Simulation summary

bare RuAl(110) surface, surface Ru atom (bonded to 6 Al and 4 Ru, and to Cl of the adsorbate; level with the adsorbate-free surface's top heavy atom; one of 3 alike) beside reacted WCl5 (split into Cl3W (on Al and Ru) and 2 × Cl (on Al and Ru)), 1.00 nm⁻² coverage | r2SCAN+rVV10 (remark: other products may be lower) | distance from Ru to its nearest bonded Al neighbour: 2.52 angstrom | longest Ru–Al bond: 2.72 angstrom | smallest bonded Ru–Ru distance: 2.90 angstrom | maximum bond distance r$_{max}$(Ru–Ru): 3.05 angstrom | ruthenium–chlorine bond distance to the adsorbate: 2.47 angstrom